DFT-r2SCAN gives Ca9Bi3N2 (P-3m1) a density of electronic states g(E) within roughly 0.4 eV on either side of the Fermi level of 0.373 states/eV per atom. optB88-vdW gives Ti2RhNiSb2 (R3m) a density of electronic states g(E) within roughly 0.4 eV on either side of the Fermi level of 0.990 states/eV per atom. DFT-PBEsol gives Ni substituting for Co in ScRh2CoC (P4/mmm) (1 in 6) a density of electronic states g(E) within roughly 0.4 eV on either side of the Fermi level of 0.409 states/eV per atom. AM05 predicts that Nb9NiPt17 (Imm2) has a density of electronic states g(E) within roughly 0.4 eV on either side of the Fermi level of 0.580 states/eV per atom. DFT-PBEsol predicts that a neutral S-site vacancy (V_S) (3-fold site) in Pt4PdS8 (R-3m) (26-atom supercell) has a density of electronic states g(E) within roughly 0.4 eV on either side of the Fermi level of 0.345 states/eV per atom. DFT-r2SCAN gives a Lu substitutional on Nb (Lu_Nb) in Nb2AlC MAX phase (1-in-16 replacement) a density of electronic states g(E) within roughly 0.4 eV on either side of the Fermi level of 0.339 states/eV per atom. DFT-r2SCAN predicts that Ti4CoAl3 (Cm) has a density of electronic states g(E) within roughly 0.4 eV on either side of the Fermi level of 0.887 states/eV per atom. DFT-HSE06 gives Al substituting for B in BaIr2BP (I4mm) (1 in 5) a density of electronic states g(E) within roughly 0.4 eV on either side of the Fermi level of 0.203 states/eV per atom. AM05 predicts that Mg2Au4Sn (C2/m) has a density of electronic states g(E) within roughly 0.4 eV on either side of the Fermi level of 0.305 states/eV per atom. DFT-r2SCAN predicts that a neutral Se vacancy in TaNb4Se2S2 (C2/m) (27-atom cell) has a density of electronic states g(E) within roughly 0.4 eV on either side of the Fermi level of 0.546 states/eV per atom. DFT-HSE06 predicts that Mg2PtSn (P4/mmm) has a density of electronic states g(E) within roughly 0.4 eV on either side of the Fermi level of 0.278 states/eV per atom. DFT (LDA) predicts that ε-FeSi-type nickel monosilicide has a density of electronic states g(E) within roughly 0.4 eV on either side of the Fermi level of 0.359 states/eV per atom. DFT-PBEsol predicts that a Cd substitutional on Cu (Cd_Cu) (next to 8 Al and 3 Ni) in Ni2Cu4Al9 (P-3m1) (1-in-12 replacement) has a density of electronic states g(E) within roughly 0.4 eV on either side of the Fermi level of 0.239 states/eV per atom. DFT-r2SCAN predicts that a neutral Ag vacancy in Ni4AgIn (F-43m) (24-atom cell) (remark: not the ground state; doubtful) has a density of electronic states g(E) within roughly 0.4 eV on either side of the Fermi level of 1.032 states/eV per atom. DFT-r2SCAN gives a neutral Ag vacancy in TiAg2Al9 (P4/mmm) (48-atom cell) a density of electronic states g(E) within roughly 0.4 eV on either side of the Fermi level of 0.388 states/eV per atom. DFT-r2SCAN gives Sc6Ir3RhSn2 (I4mm) a density of electronic states g(E) within roughly 0.4 eV on either side of the Fermi level of 0.422 states/eV per atom and a formation energy referenced to the P4/mmm phases of Sc3Ir2Sn and Sc3Rh2Sn of -2.714 meV atom⁻¹. DFT-HSE06 predicts that Rh3Cu3S8 (R-3m) has a density of electronic states g(E) within roughly 0.4 eV on either side of the Fermi level of 0.446 states/eV per atom, a Voigt–Reuss–Hill shear modulus of 25.81 GPa, a Young's modulus (Voigt–Reuss–Hill average) of 71.57 GPa, an elastic stiffness c11 of 142.6 GPa, an elastic stiffness c12 of 95.65 GPa and an elastic stiffness c13 of 80.86 GPa. DFT-r2SCAN gives a neutral Cu vacancy (next to 10 Au and 2 Cu) in Au13Cu3 (Amm2) (32-atom cell) a density of electronic states g(E) within roughly 0.4 eV on either side of the Fermi level of 0.270 states/eV per atom. DFT-PBEsol predicts that NiCuAl3 (P3m1) has a density of electronic states g(E) within roughly 0.4 eV on either side of the Fermi level of 0.205 states/eV per atom. v2-sregTM gives TiTaW14 (Cmmm) a density of electronic states g(E) within roughly 0.4 eV on either side of the Fermi level of 0.409 states/eV per atom. r2SCAN+SOC gives a neutral Ta-site vacancy (v_Ta) in TaNb4VN6 (R3) (48-atom supercell) a density of electronic states g(E) within roughly 0.4 eV on either side of the Fermi level of 0.274 states/eV per atom. MS-B86bl predicts that a Pd substitutional on Zr (Pd_Zr) (8-fold site) in Mn5Si3-type Zr5Si3 (P6_3/mcm) (1-in-20 replacement) has a density of electronic states g(E) within roughly 0.4 eV on either side of the Fermi level of 0.559 states/eV per atom. DFT-PBEsol predicts that a neutral Co-on-Ta antisite in Ba3CoTa2O9 (P-3m1) (30-atom cell) has a density of electronic states g(E) within roughly 0.4 eV on either side of the Fermi level of 0.328 states/eV per atom, a spin polarisation near the Fermi level of -86.64 %, a total spin moment per cell of 8 μB and a maximum site-projected spin moment of 2.750 μB. optB88-vdW predicts that TiFeP (Pnma) has a density of electronic states g(E) within roughly 0.4 eV on either side of the Fermi level of 0.725 states/eV per atom.